Simulation summary

compound  symmetry  system  functional  volume [Å3/atom]
Y₂GaAlN₄  Imma  Imma-type order, 62% pairs of dissimilar atoms  DFT (PBEsol)  11.8